First-principles data

[r²SCAN+rVV10] Sr(OH)2·H2O [Pm]: cell volume per atom = 9.5 Å³ per atom